Calculated properties

Within DFT (r2SCAN), Cl at the [1-100](11-21) STGB in hcp Ru (tilt axis [1-100], boundary plane (11-21)) (Ru-site substitution, d = 0.7 Å from the GB plane, GB area per solute 0.84 nm²) (remark: this method missed its lab check) is found to have an impurity segregation energy with respect to the substitutional position in bulk Ru (negative = attractive) of -1.13 eV. Within DFT (r2SCAN), Ta at the Ru/TiN coincidence phase boundary, (0001) plane of Ru against the Ti-terminated (111) plane of TiN (one impurity atom per 1.01 nm², near-coincidence match of 16:13 surface cells, in-plane rotation 13.9°, misfit accommodated by straining TiN 0.3% and 0.3%) (remark: not checked against measurements; an idealized interface, with no sites tried inside the TiN) is found to have a segregation energy at the preferred site with respect to the substitutional position in bulk Ru (negative = exothermic) of -0.18 eV.